DFT results

Within r2SCAN, Sc segregated at the Σ9 (221)[1-10] symmetric tilt grain boundary in bcc Mo (area per solute atom of 0.89 nm²) (remark: this method missed its lab check) is found to have a solute binding energy at the most stable site relative to a substitutional site in bulk Mo, negative if bound of -1.34 eV.